Simulation summary

amorphous SiO₂ with a free OH coverage of 1.4 per nm², ligand transfer O* + NbCl5 → O-NbCl4* + Cl*, which hands Cl to a top Si atom (originally bonded to 4 O), lateral cell area of 1.45 nm² by r²SCAN+rVV10 (remark: one patch of a glass that a learned potential made; the site is in a strained three-membered ring; the surface is metastable, as it has a lower form) => interatomic Cl-Si distance in the activated complex (bond made by the reaction) 2.73 Å, interatomic Nb-O distance in the activated complex (bond made by the reaction) 2.07 Å, Nb-Cl separation at the saddle point (bond broken in the reaction) 2.52 Å, lower bound on the imaginary frequency of the transition state 161 1/cm